Simulation summary

| crystal | symmetry | functional | remark | result |
|---|---|---|---|---|
| Ba4Cd2AsP3 | Cm | PET-OMat-S (machine-learned potential) | - | polycrystalline shear modulus in the Voigt-Reuss-Hill approximation 14.98 GPa; Young's modulus (Voigt–Reuss–Hill average) 39.80 GPa; maximum phonon frequency at Γ (simulation cell) 242.3 cm⁻¹; energy relative to the composition-weighted average of Ba<sub>2</sub>CdAs<sub>2</sub> and Ba<sub>2</sub>CdP<sub>2</sub> in their Ibam forms 1.258 meV per atom; Hill-averaged Poisson ratio 0.328; speed of sound (longitudinal, polycrystalline) 3.458 km s⁻¹ |
| CaYAl<sub>2</sub>Si<sub>2</sub> | C2/m | SevenNet-0 (machine-learned potential) | - | polycrystalline shear modulus in the Voigt-Reuss-Hill approximation 24.04 GPa; Young's modulus (Voigt–Reuss–Hill average) 63.17 GPa; stiffness matrix element C11 114.2 GPa; stiffness matrix element C12 61.01 GPa; stiffness matrix element C13 35.16 GPa; stiffness matrix element C33 59.76 GPa |
| orthorhombic ordered TaMo$_{0.5}$W$_{0.5}$Ir$_{3}$Co$_{3}$ | Imm2 | MACE-MPA-0 (machine-learned potential) | - | polycrystalline shear modulus in the Voigt-Reuss-Hill approximation 137.9 GPa; Young's modulus (Voigt–Reuss–Hill average) 358.1 GPa; maximum phonon frequency at Γ (simulation cell) 232.5 cm⁻¹; energy relative to the composition-weighted average of TaWIr<sub>3</sub>Co<sub>3</sub> and TaMoIr<sub>3</sub>Co<sub>3</sub> in their Amm2 forms 0.712 meV per atom; Hill-averaged Poisson ratio 0.298; speed of sound (longitudinal, polycrystalline) 5.398 km s⁻¹ |
| CrMo2C2 | C2/m | MACE-MPA-0 (machine-learned potential) | - | polycrystalline shear modulus in the Voigt-Reuss-Hill approximation 96.46 GPa; Young's modulus (Voigt–Reuss–Hill average) 252.5 GPa; stiffness matrix element C11 328.9 GPa; stiffness matrix element C12 139.3 GPa; stiffness matrix element C13 162.2 GPa; stiffness matrix element C33 416.4 GPa |
| MgPt5Ag2 | I4/mmm | PET-MAD-S 1.6 (machine-learned potential) | - | polycrystalline shear modulus in the Voigt-Reuss-Hill approximation 50.92 GPa; Young's modulus (Voigt–Reuss–Hill average) 137.7 GPa; stiffness matrix element C11 197.4 GPa; stiffness matrix element C12 132.2 GPa; stiffness matrix element C13 134.0 GPa; stiffness matrix element C33 204.1 GPa |
| AlGa<sub>5</sub>Si<sub>6</sub>P<sub>6</sub> | Cm | PET-OMat-S (machine-learned potential) | - | polycrystalline shear modulus in the Voigt-Reuss-Hill approximation 52.40 GPa; Young's modulus (Voigt–Reuss–Hill average) 129.2 GPa; maximum phonon frequency at Γ (simulation cell) 487.2 cm⁻¹; energy relative to the composition-weighted average of AlSiP and GaSiP in their R3m forms -3.071 meV per atom; Hill-averaged Poisson ratio 0.233; empirical Vickers hardness estimate 7.913 GPa |
| La<sub>3</sub>Ag<sub>2</sub>NiGa<sub>3</sub> | P-62m | SevenNet-l3i5 (machine-learned potential) | - | polycrystalline shear modulus in the Voigt-Reuss-Hill approximation 14.02 GPa; Young's modulus (Voigt–Reuss–Hill average) 38.63 GPa; stiffness matrix element C11 62.33 GPa; stiffness matrix element C12 38.57 GPa; stiffness matrix element C13 52.06 GPa; stiffness matrix element C33 83.74 GPa |
| Sc2ZrNiCu2Al3 | Amm2 | GGA-PBEsol | doubtful | polycrystalline shear modulus in the Voigt-Reuss-Hill approximation 56.63 GPa; Young's modulus (Voigt–Reuss–Hill average) 146.6 GPa; Hill-averaged Poisson ratio 0.294; speed of sound (longitudinal, polycrystalline) 6.122 km s⁻¹; shear sound speed (polycrystalline) 3.307 km s⁻¹; Debye temperature derived from elastic moduli 436.5 K |
| Ga3Al2BAs6 | C2 | GGA-PBEsol | - | polycrystalline shear modulus in the Voigt-Reuss-Hill approximation 47.25 GPa; Young's modulus (Voigt–Reuss–Hill average) 117.9 GPa; Hill-averaged Poisson ratio 0.248; empirical Vickers hardness estimate 7.135 GPa |
| FeCo<sub>3</sub>Pt<sub>4</sub>Ni<sub>6</sub> | Pm | MACE-MPA-0 (machine-learned potential) | - | polycrystalline shear modulus in the Voigt-Reuss-Hill approximation 90.49 GPa; Young's modulus (Voigt–Reuss–Hill average) 237.3 GPa; maximum phonon frequency at Γ (simulation cell) 266.3 cm⁻¹; energy relative to the composition-weighted average of Co<sub>2</sub>Pt<sub>2</sub>Ni<sub>3</sub> and Fe<sub>2</sub>Pt<sub>2</sub>Ni<sub>3</sub> in their R-3m forms -6.631 meV per atom; Hill-averaged Poisson ratio 0.311; speed of sound (longitudinal, polycrystalline) 5.107 km s⁻¹ |
| Zr<sub>5</sub>TaZn<sub>4</sub> | P4/mmm | MACE-MPA-0 (machine-learned potential) | - | polycrystalline shear modulus in the Voigt-Reuss-Hill approximation 39.43 GPa; Young's modulus (Voigt–Reuss–Hill average) 105.2 GPa; stiffness matrix element C11 134.7 GPa; stiffness matrix element C12 103.6 GPa; stiffness matrix element C13 89.60 GPa; stiffness matrix element C33 121.0 GPa |
| CrPd<sub>4</sub> | I4/m | PET-OMat-S (machine-learned potential) | not the ground state | polycrystalline shear modulus in the Voigt-Reuss-Hill approximation 57.42 GPa; Young's modulus (Voigt–Reuss–Hill average) 150.3 GPa; stiffness matrix element C11 195.2 GPa; stiffness matrix element C12 93.44 GPa; stiffness matrix element C13 109.3 GPa; stiffness matrix element C33 163.6 GPa |